Simulation summary

At the HSE06+D3(BJ) level, ordered In₀.₆₂₅Ga₀.₃₇₅S in No. 8 (remark: doubtful: it includes the strain energy of another functional's geometry) shows a ΔH_mix relative to GaS (P63/mmc) and InS (P63/mmc) of 18.24 meV per atom. According to r2SCAN+D3(BJ), ordered In₀.₂₅Ga₀.₇₅S in No. 8 (remark: doubtful: it includes the strain energy of another functional's geometry) has a ΔH_mix relative to GaS (P63/mmc) and InS (P63/mmc) of 21.29 meV per atom.